Calculated properties

compound, system, functional, remark, ⁷¹Ga QCC (C_Q) [MHz]
amorphous InGaZnO4 of low density (5.53 g/cm³), "Ga atom (bonded to 4 O at 1.80 to 1.87 Å), defect-free, quenched sample 3", HSE06 on r2SCAN geometries, such values missed their lab check; a learned potential made the glass, 14.4